Zr₂AlN (R3̄m), (112̄0) facet, 6.4 Å slab by optPBE-vdW (remark: doubtful: it includes the strain energy of another functional's geometry) -> surface energy γ 1.90 J m-2
Au₄In₃Sb₃ (P3m1), (112̄0) facet, 4.6 Å slab by MACE-MPA-0 (machine-learned potential) -> surface energy γ 0.38 J m-2
MgTaRh₂ (P4/mmm), (110) facet, 10.7 Å slab by PBEsol+SOC -> surface energy γ 2.01 J m-2
ordered Sn₀.₅Ge₀.₅O₂ (Pmmm), (001) facet, 9.8 Å slab by LDA (remark: doubtful: it includes the strain energy of another functional's geometry) -> surface energy γ 1.27 J m-2
Lu₂O₃ (R3̄c), (0001) facet, 9.8 Å slab by r2SCAN+SOC -> surface energy γ 1.77 J m-2
Au₆GeBi₂ (P3̄m1), (0001) facet, 11.6 Å slab by HSE06 (remark: doubtful: it includes the strain energy of another functional's geometry) -> surface energy γ 0.59 J m-2
ZrTiCu (P4/nmm), (100) surface, 4.6 Å film by HSE06 (remark: doubtful: it includes the strain energy of another functional's geometry) -> surface energy γ 2.06 J m-2
BaMgAu2Ga (I-4m2), (100) surface, 4.4 Å film by r2SCAN -> surface energy γ 0.77 J m-2
Hf₂AlB₆ (P6/mmm), (101̄0) facet, 9.2 Å slab by optB88-vdW (remark: doubtful: it includes the strain energy of another functional's geometry) -> surface energy γ 3.37 J m-2
Ba₄PI₅ (C2/m), (010) facet, 9.7 Å slab by PET-OMAD-S (machine-learned potential) -> surface energy γ 0.29 J m-2
Zn3Al (P4/mmm), (110) surface, 11.8 Å film by HSE06 (remark: doubtful: it includes the strain energy of another functional's geometry) -> surface energy γ 0.92 J m-2
hexagonal Gd₂O₃ (P3̄m1), (112̄0) facet, 7.4 Å slab by rigid-ion Morse (force field) -> surface energy γ 1.21 J m-2
ordered Sn₀.₅Ge₀.₅Se₀.₅Te₀.₅ (Cc), (010) facet, 12.6 Å slab by HISS (remark: doubtful: it includes the strain energy of another functional's geometry) -> surface energy γ 0.16 J m-2
V2ZnN (P63/mmc), (10-10) surface, 5.0 Å film by HSE06 (remark: doubtful: it includes the strain energy of another functional's geometry) -> surface energy γ 2.22 J m-2
Ca₂AuBi (Fm3̄m), (110) facet, 5.3 Å slab by vdW-DF2 (remark: doubtful: it includes the strain energy of another functional's geometry) -> surface energy γ 0.47 J m-2
Cs₅AuAs₂ (R3̄m), (112̄0) facet, 15.3 Å slab by vdW-DF3-opt2 (remark: doubtful: it includes the strain energy of another functional's geometry) -> surface energy γ 0.34 J m-2
Sc2In3 (P4/m), (100) surface, 10.6 Å film by SevenNet-0 (machine-learned potential) -> surface energy γ 0.95 J m-2
VCr2Mn (F-43m), (110) surface, 6.0 Å film by r2SCAN (remark: doubtful: the run may have ended in a false, metastable or unconverged electronic or spin state) -> surface energy γ 3.21 J m-2
ZrRuIrAl (F4̄3m), (110) facet, 4.4 Å slab by LDA (remark: doubtful: it includes the strain energy of another functional's geometry) -> surface energy γ 2.38 J m-2
Zr₂TaGe₆ (C222), (001) facet, 20.8 Å slab by r2SCAN+rVV10 -> surface energy γ 1.80 J m-2
P₄N₆O (Pnnm), (010) facet, 6.9 Å slab by r2SCAN+D3(BJ)-ATM -> surface energy γ 1.27 J m-2
η-AuSn₄ (Ccce), (010) facet, 5.9 Å slab by SOGGA (remark: doubtful: it includes the strain energy of another functional's geometry) -> surface energy γ 0.44 J m-2
AuPb₃ (I4̄2m), (101) facet, 8.0 Å slab by LDA (remark: doubtful: it includes the strain energy of another functional's geometry) -> surface energy γ 0.58 J m-2
LiTiTe₂ (P3̄m1), (101̄0) facet, 10.1 Å slab by HSE06 (remark: doubtful: it includes the strain energy of another functional's geometry) -> surface energy γ 0.47 J m-2